Calculated properties

[PBEsol on HSE06 geometries] α-Al2O3 in R-3c, interstitial Cu, charge +3, spin 1, about S6 symmetry, nucleus: Al with 6 O at 1.80 to 1.98 Å, 2.28 Å from the atom with the most spin, mean of 2 alike (remark: the isotropic part lacks core polarization): isotropic ²⁷Al hyperfine coupling a = -4.73 MHz, axial ²⁷Al hyperfine coupling b (A∥ = a + 2b) = 0.64 MHz
[PBE0-D3(BJ)] the gas-phase reaction Sn(nPr)4 → SnH(nPr)3 + propene: magnitude of the transition state's imaginary frequency = 990 cm-1, C-H distance in the transition state (breaking bond) = 1.449 Å, Sn-C distance in the transition state (breaking bond) = 2.552 Å, Sn-H distance in the transition state (forming bond) = 1.904 Å